DFT results

- isolated slab with 12 metal-atom layers built from bulk P42/nmc HfO2 in the (112) orientation, indexed on a 3.6 × 3.6 × 5.2 Å cell, bare, held to its symmetry: r2SCAN+rVV10 (remark: not checked against measurements; keeps its phase only while its symmetry is held) separation of cation layers 1 and 2 (layer 1 outermost, mean of the two faces) 1.362 Å, separation of cation layers 2 and 3 (layer 1 outermost, mean of the two faces) 2.081 Å, separation of cation layers 3 and 4 (layer 1 outermost, mean of the two faces) 1.683 Å, separation of cation layers 4 and 5 (layer 1 outermost, mean of the two faces) 1.844 Å, separation of cation layers 5 and 6 (layer 1 outermost, mean of the two faces) 1.789 Å, separation of cation layers 6 and 7 (layer 1 outermost, mean of the two faces) 1.808 Å
- isolated slab with 6 metal-atom layers built from bulk ferroelectric Pca21 Hf0.5Zr0.5O2 in the (010) orientation, polar axis c, Hf and Zr in alternate planes, with 1 × (O replaced by NH) on each face per 27 Å² cell: r2SCAN+rVV10 (remark: not checked against measurements; sensitive to the arrangement of H) cation layer 1–2 spacing (numbering from the higher-E_vac side) 2.527 Å, cation layer 2–3 spacing (numbering from the higher-E_vac side) 2.688 Å, cation layer 3–4 spacing (numbering from the higher-E_vac side) 2.349 Å, cation layer 4–5 spacing (numbering from the higher-E_vac side) 2.686 Å, cation layer 5–6 spacing (numbering from the higher-E_vac side) 2.530 Å
- unsupported (100) nanosheet comprising 6 cationic layers of m-ZrO2 (P21/c), at +1.5% biaxial strain, bare: r2SCAN+rVV10 (remark: not checked against measurements) separation of cation layers 1 and 2 (layer 1 outermost, mean of the two faces) 2.178 Å, separation of cation layers 2 and 3 (layer 1 outermost, mean of the two faces) 2.783 Å, separation of cation layers 3 and 4 (layer 1 outermost, mean of the two faces) 2.223 Å
- freestanding anatase (I41/amd) TiO2 (101) slab with 4 cation layers, 2×1 cell, with 1 × (O replaced by 2 F) on each face per 39 Å² cell: r2SCAN+rVV10 (remark: not checked against measurements) separation of cation layers 1 and 2 (layer 1 outermost, mean of the two faces) 3.522 Å, separation of cation layers 2 and 3 (layer 1 outermost, mean of the two faces) 3.508 Å